{"formula": "SmBi2O4I", "sg": "P4/mmm", "xc": "DFT (PBE)", "crystallographic density D_x [g/cm³]": 8.11, "energy above the convex hull of competing phases [meV/atom]": -61}
{"formula": "Na2PdSb2", "sg": "Cmcm", "xc": "DFT (LDA)", "magnetic moment per atom [μ_B/atom]": 0.00}
{"formula": "U2O5", "sg": "Pbam", "xc": "r2SCAN+rVV10", "G [GPa]": 65.3, "Young modulus [GPa]": 173}
{"formula": "NaSbN2", "sg": "R-3m", "xc": "hybrid DFT (HSE06)", "computed direct band gap [eV]": 3.15}